At the r²SCAN+rVV10 level, RbTl2HoCl6 (space group R3, #146) (remark: 4f levels left out) shows a calculated least direct gap of 4.72 eV.
At the HSE06 hybrid DFT level, Ca(SH)2 (space group P-3m1) shows a calculated least direct gap of 5.00 eV and a calculated band gap with spin-orbit coupling of 4.51 eV.
At the HSE06 hybrid DFT level, CeIrH<sub>6</sub> (space group No. 166) shows a calculated least direct gap of 3.72 eV.
At the HSE06 hybrid DFT level, RbLiBeTe2 (space group I-4m2) shows a calculated least direct gap of 2.92 eV, a calculated band gap with spin-orbit coupling of 2.58 eV and a calculated least direct gap with spin-orbit coupling of 2.63 eV.
According to HSE06 hybrid DFT, CsRb<sub>2</sub>BO<sub>3</sub> (space group No. 59) has a calculated least direct gap of 4.03 eV and a calculated band gap with spin-orbit coupling of 3.98 eV.
According to HSE06 hybrid DFT, SrCrIrO<sub>6</sub> (space group No. 149) has a calculated least direct gap of 1.74 eV.
At the HSE06 hybrid DFT level, CeTaO4Br (space group C2/m) shows a calculated least direct gap of 1.75 eV, a calculated band gap with spin-orbit coupling of 1.59 eV and a calculated least direct gap with spin-orbit coupling of 1.65 eV.
According to r²SCAN+rVV10, Rb2TiI2Cl4 (space group I4/mmm) has a calculated least direct gap of 1.56 eV and a calculated band gap with spin-orbit coupling of 1.32 eV.
According to HSE06 hybrid DFT, CsAgO<sub>2</sub> (space group No. 63) has a calculated least direct gap of 3.06 eV and a calculated band gap with spin-orbit coupling of 2.78 eV.
According to HSE06 hybrid DFT, RbIBr2 (space group P63/mmc) has a calculated least direct gap of 2.95 eV, a calculated band gap with spin-orbit coupling of 2.69 eV and a calculated least direct gap with spin-orbit coupling of 2.69 eV.
At the HSE06 hybrid DFT level, PbPtO2 (space group Imma, #74) shows a calculated least direct gap of 0.88 eV, a calculated band gap with spin-orbit coupling of 0.75 eV and a calculated least direct gap with spin-orbit coupling of 0.75 eV.
At the HSE06 hybrid DFT level, PaTe<sub>2</sub>I<sub>2</sub> (space group No. 12) shows a calculated least direct gap of 1.15 eV.